When an H on metal at an O vacancy holding one H (charge +1) in non-crystalline InGaZnO4 formed by cooling at 270 kelvin per picosecond is calculated with HSE06 on r2SCAN geometries (remark: such values missed their lab check, which had only other elements; a learned potential made the glass; some sites include a lasting rearrangement of the glass), the size of the quadrupole coupling C_Q of ²H (mean over the 5 sites where it's bonded to 1 In and 1 Ga) is 0.064 MHz and the size of the quadrupole coupling C_Q of ²H (mean over the 3 sites where it's bonded to 1 In and 1 Zn) is 0.065 MHz.